With r2SCAN+rVV10, we obtain for a neutral vacancy on the selenium sublattice in barium copper scandium selenide (BaCuScSe3) (Cmcm) a change in net spin moment caused by a single vacancy of 0.00 μ_B.